Computed values

CdZnSrGeSi (C2, #5) was studied in SOGGA, where its computed VBM–CBM gap equals 0.00 eV.
AlPt₂Ti (Fm3̄m, #225) was studied in PBEsol+DMFT, where its computed VBM–CBM gap equals 0.00 eV.
Within HSE06, PbSi₇ (R3, #146) is found to have a computed VBM–CBM gap of 0.00 eV.
PbGe₂ (Imm2, #44) (on the lattice of SnGe2) was studied in r2SCAN, where its computed VBM–CBM gap equals 0.00 eV.
Within M05, BaCaAg2P2 (P-3m1) is found to have a computed VBM–CBM gap of 1.28 eV.
HfCu₂P₂ (P3̄m1, #164) (at 2 GPa) was studied in r²SCAN+rVV10, where its computed VBM–CBM gap equals 0.00 eV.
Within RS-DDH, GaAl3BAs5 (R3m) is found to have a computed VBM–CBM gap of 0.76 eV.
PdCs₂Br₄ (I4/mmm, #139) was studied in AM05, where its computed VBM–CBM gap equals 1.56 eV.
Within HSE06, AgKO₂ (C2/c, #15) is found to have a computed VBM–CBM gap of 2.96 eV.
Mg₂SrPAs (Cm, #8) was studied in PBEsol, where its computed VBM–CBM gap equals 1.27 eV.
Zn₂Hg₂Se₃Te (R3m, #160) was studied in HSE06, where its computed VBM–CBM gap equals 0.57 eV.
ZnCoLu (Imma, #74) was studied in PBEsol+SOC, where its computed VBM–CBM gap equals 0.00 eV.